Simulation summary

rhombohedral MgSnO3 (space group R3c), (11-20) face, 7.9 Å film by LDA → electron affinity 5.69 eV
SrMgAlSi3 (space group P3m1) by GGA-PBEsol → formation energy per atom -0.19 eV per atom
monoclinic Mg2HfTi3O10 (space group Cm), neutral Ti vacancy (site 3 of 3), 48-atom cell by r2SCAN+D3(BJ)-ATM → total spin moment per cell 0.000 μB, maximum spin magnetic moment on a single atom 0.751 μB
tetragonal Co4Ga3Al (space group P4/mmm) by SevenNet-0 (machine-learned potential) → elastic modulus C44 96.39 GPa, ν_VRH 0.351, longitudinal sound velocity v_l (polycrystalline) 5.794 km s⁻¹, polycrystalline transverse sound velocity 2.775 km s⁻¹, θ_D from the mean sound velocity 406.8 K
monoclinic MgSn2HgTe4 (space group P2/m), neutral Li interstitial, 32-atom cell by GGA-PBEsol → mean density of states in a window of roughly ±0.4 eV centred on E_F 0.300 states/eV per atom
Sb2S2Te (space group R3m), sheet, 1 layer by vdW-DF3-opt2 (remark: doubtful) → electron affinity 4.29 eV
Cd4HgSeTe4 (space group Imm2) by rev-vdW-DF2 (remark: doubtful: the gap is so narrow that the bands may be crossed or inverted) → computed energy band gap 0.08 eV
β-Ga2Se3, Cd atom occupying a Ga lattice site (site 2 of 2), 1 in 20 by GGA-PBEsol → substitution energy E_sub 0.92 eV